Calculated properties

Experiment gives PbTe (cubic, Fm-3m) an electron affinity of 4.6 eV (298 K).
Task: estimate the HSE06 result for the (001) facet of rock-salt PbTe (slab thickness = 9.7 Å).
Answer: EA 3.53 eV

Q: What does GGA-PBEsol give for the (112̄0) facet of MgZnO₂ (R3m, #160) (slab thickness = 6.5 Å)?
A: The EA is 3.57 eV.

Task: estimate the HSE06@PBE result for the (11-20) surface of InGaS3 (R3c) (9.5 Å film).
Answer: EA 5.23 eV

Q: What does HSE06@PBE give for a sheet of InGaSe2 (R3m) (3 layers) (remark: doubtful)?
A: The EA is 4.17 eV.

Q: What does PBE+U give for the (100) facet of NaCuO₂ (C2/m, #12) (slab thickness = 8.6 Å)?
A: The EA is 5.06 eV.

In experiments on SnO (P4/nmm), the electron affinity is 3.8 eV (printed film about 4 nm thick, UPS).
Task: estimate the LDA result for a 2D sheet of romarchite (SnO) (3 monolayers).
Answer: EA 4.03 eV

Q: What does SCAN give for the (112̄0) facet of GeC₅ (P3m1, #156) (slab thickness = 5.5 Å)?
A: The EA is 4.99 eV.

Task: estimate the RPBE result for the (110) facet of Li₂GeO₃ (Cmc2₁, #36) (slab thickness = 4.8 Å).
Answer: EA 2.03 eV

Q: What does r²SCAN give for the (112̄0) facet of wurtzite BP (slab thickness = 4.7 Å)?
A: The EA is 5.55 eV.

Task: estimate the MS2 result for the (100) facet of GaAl₄P₅ (I4̄, #82) (slab thickness = 17.3 Å).
Answer: EA 4.60 eV

Q: What does PBE+D3 give for a 2D sheet of InTe (P6₃/mmc, #194) (layer count 1)?
A: The EA is 3.69 eV.

Task: estimate the GGA-PBE result for the (112̄0) facet of Ge₅Si (P3m1, #156) (H-passivated thin film, t = 6.1 Å).
Answer: EA 3.40 eV

Task: estimate the LDA result for a sheet of CdGeSe2 (R3m) (1 layer) (remark: doubtful).
Answer: EA 5.79 eV

Q: What does GGA-PBE give for the (11-20) surface of Zn2SSe (R3m) (4.0 Å film)?
A: The EA is 3.37 eV.

Q: What does PBE+D3(BJ) give for a (110) slab of LiZnP (about 14 Å thick, with silver in place of the outermost lithium)?
A: The EA is 4.04 eV.

Q: What does GGA-PBEsol give for the (100) facet of Ga₄AlP₂As₃ (I4̄m2, #119) (slab thickness = 7.9 Å)?
A: The EA is 4.19 eV.

Task: estimate the GGA-PBE result for a sheet of GeBiSbTe4.
Answer: EA 4.18 eV

Q: What does PBE+D3(BJ) give for the (112̄0) facet of Zn₃SSeTe (P3m1, #156) (slab thickness = 8.1 Å)?
A: The EA is 3.40 eV.

Q: What does HSE06@PBE give for neutral antisite molybdenum on the sulfur sublattice in a sheet of MoS₂ (36-atom simulation cell) (remark: doubtful)?
A: The EA is 3.91 eV.

Task: estimate the GGA-PBEsol result for the (010) facet of m-LaNbO₄ (slab thickness = 11.4 Å).
Answer: EA 3.24 eV

Task: estimate the HSE06@PBE result for a sheet of W2Se3S (Cm) (1 layer) (remark: doubtful).
Answer: EA 3.40 eV

As measured, HfO2 (phase not stated) has an electron affinity of 2.7 eV.
Q: What does r²SCAN give for the (100) facet of t-HfO₂ (slab thickness = 8.8 Å)?
A: The EA is 1.58 eV.

Task: estimate the HSE06@PBE result for the (010) facet of Cd₃HgZnTe₅ (Cm, #8) (slab thickness = 4.5 Å).
Answer: EA 3.12 eV

Experimentally, BaSe (cubic, Fm-3m) has an electron affinity of 0.95 eV (298 K).
Q: What does GGA-PBEsol give for the (110) surface of rock-salt BaSe (Fm-3m) (6.9 Å film)?
A: The EA is 2.49 eV.